DFT results

compound & space group & method & ΔEf [eV per atom] \\
\hline
PtMoO4 & P4/n & r2SCAN+U & -1.37 \\